Computed values

Crystal & Space group & System & Theory & Remark & Substitution energy [eV] \\
\hline
tetragonal Sn$_{3}$RuY & I4mm & Ta-on-Y substitution, site fraction 1/5 & TM & doubtful: it includes the strain energy of another functional's geometry & 4.7 \\